Q: What does RPBE//r²SCAN+rVV10 give for the reaction SiH2Cl* → SiHCl* + H* (decomposition of an adsorbed fragment; the group's H moves to a surface Si atom that is three or more bonds from its site, and its Si atom bonds to a surface Si atom that is two bonds from its site) at the two atoms of one dimer (Si-SiH2Cl and Si-Cl) on Si(001)-2×1 surface with a single subsurface P atom beneath the reactive site, otherwise clean (2.36 nm² supercell) (remark: not checked against measurements; a bare dimer is flat rather than buckled in some state; its electronic state is in doubt; the reference surface relaxed to a lower form)?
A: The reaction energy is -0.04 eV.

Task: estimate the PBEsol on HSE06 geometries result for P on Si's site next to a vacancy of Si in 3C-SiC (F-43m) (3C polytype, charge 0, spin 3/2, about Cs symmetry, nucleus: C with 1 P at 1.75 Å and 2 Si at 1.86 Å, 3.4 Å from the atom with the most spin).
Answer: isotropic ¹³C hyperfine coupling a 38.1 MHz, axial ¹³C hyperfine coupling b (A∥ = a + 2b) 11.6 MHz and net spin on the atom (in its Voronoi cell) 0.399 electrons

Q: What does PBEsol on r²SCAN geometries give for an extra Co atom in amorphous SrTiO3 (charge +1, Fermi level at mid-gap, mean over cells' lowest sites) (remark: not checked against measurements; a learned potential made the glass)?
A: The solution energy (against bulk Co) is 1.20 eV and the solution energy (against a free Co atom) is -4.62 eV.

Task: estimate the ωB97X-D3(BJ) result for the reactant complex of the gas-phase protolysis Sc(acac)3 + HCl → Sc(acac)2Cl + Hacac (singlet; Hacac: acetylacetone (enol), acac: acetylacetonate).
Answer: entropy at 298 K and 1 bar relative to the separated reactants -130.1 J/(mol K) and total Hirshfeld charge on the first reactant's atoms 0.07 e

Task: estimate the LAK on r²SCAN geometries result for an In atom (bonded to 5 O at 2.01 to 2.43 Å) in amorphous oxide with a metal composition of In:Ga:Zn = 2:3:1 (quenched, defect-free, sample ID 6) (remark: such values missed their lab check, which had only other elements; a learned potential made the glass; the sign means little, as η is near 1).
Answer: quadrupole coupling C_Q of ¹¹⁵In -406 MHz

Q: What does DD-r²SCAN give for a defect pair of substitutional boron and substitutional tin (B_C–Sn_C) in cubic diamond (C) (minimum-energy configuration at every charge state) (remark: the pair may not be bound)?
A: The lowest principal value of the elastic dipole (positive if it expands the crystal) (charge -1, Fermi level at the valence band top) is 53.4 eV, the middle principal value of the elastic dipole (positive if it expands the crystal) (charge -1, Fermi level at the valence band top) is 53.4 eV and the highest principal value of the elastic dipole (positive if it expands the crystal) (charge -1, Fermi level at the valence band top) is 54.3 eV.

Q: What does HSE06 hybrid DFT give for C_i near the SiO2/Si(001) interface in model 2 (interface 1, 1.3 Å deep in Si, 3 bonded Si neighbours when charged +1, 3 when charged -2) (remark: one site in one model; the defect moves or rebonds away from this site; this method missed its lab check)?
A: The isotropic C-13 hyperfine coupling of the atom with the most spin (charge state +1) is 48.3 MHz.

Task: estimate the PBEsol ΔSCF on r²SCAN+rVV10 geometries result for a C atom (in C4H14N3Zr; bonded to 3 H and N; one of 4 alike) of the adsorbed product of the step N-Zr(NMe2)3* + NH3 → N-Zr(NH2)(NMe2)2* + HNMe2 (earlier: Zr(NMe2)4 binds at N-H and loses NMe2 as HNMe2) on β-Si3N4(0001) (6.0 NH2/nm², 6.0 NH/nm²) (0.67 nm⁻² coverage) (remark: not checked against measurements; the product may have lower forms).
Answer: core-level C 1s binding-energy shift (relative to C bonded to 3 H and N in gaseous Zr(NMe2)4, a mean over 8 such atoms) -1.67 eV

Task: estimate the r²SCAN with a full core hole result for an O atom (neighbours Zn at 1.90 Å (which has 4 O), Zn at 1.91 Å (4 O), Zn at 1.92 Å (4 O); 2.16 Å from the defect) at an O vacancy (charge 0; the missing O was bonded to 2 In and 2 Zn; nearest metals Zn at 2.1 Å, Zn at 2.2 Å, In at 2.3 Å, In at 2.6 Å and Zn at 3.3 Å) in amorphous In-Zn oxide (In:Zn = 1:2) (1 eV broadening, energy scale calibrated to ZnO's measured peak) (remark: not checked against measurements; a learned potential made the glass).
Answer: peak cross-section of the O K-edge absorption (1st of 3 peaks) 0.78 Mb, peak cross-section of the O K-edge absorption (2nd of 3 peaks) 0.74 Mb and peak cross-section of the O K-edge absorption (3rd of 3 peaks) 0.62 Mb

Q: What does rev-vdW-DF2 give for Al(Me-amd)(CH3)2/NiAl(100) (Al-terminated) (Me-amd: N,N'-dimethylacetamidinate) (remark: this method missed its lab check on binding energies; some starts fell apart, so it may be short-lived)?
A: The harmonic free energy of adsorption at 10 Pa (200 °C) is -1.33 eV, the harmonic free energy of adsorption at 10 Pa (300 °C) is -0.96 eV and the harmonic free energy of adsorption at 10 Pa (400 °C) is -0.60 eV.

Q: What does r2SCAN meta-GGA give for an O atom (bonded to 2 In and 2 Zn; 3.43 Å from the defect) at an O vacancy holding one H (charge +1; as H on metal; the missing O was bonded to 4 Zn; nearest metals Zn at 1.9 Å, Zn at 2.0 Å, Zn at 2.1 Å, Zn at 2.1 Å and Zn at 3.5 Å) in amorphous In-Zn oxide (In:Zn = 1:5) (remark: such values missed their lab check; a learned potential made the glass)?
A: The quadrupole coupling C_Q of ¹⁷O is 1.43 MHz and the field-gradient asymmetry η is 0.83.

Task: estimate the one-shot HSE06 on r²SCAN+rVV10 orbitals and geometries result for a Pca2_1 HfO2 (100) slab in vacuum (6 cation layers) (1×2 surface cell, polar axis c, bare, 2 Sc on the Hf sublattice and 1 O vacancy per 51 Å² cell, defects in the middle layers) (remark: not checked against measurements; the doped film is only metastable; the k-mesh can miss a band edge).
Answer: ionisation energy (face with the higher vacuum level) 8.45 eV, ionisation energy (face with the lower vacuum level) 8.18 eV, electron affinity (face with the higher vacuum level) 3.21 eV, electron affinity (face with the lower vacuum level) 2.94 eV and theoretical band gap (counting any surface states) 5.24 eV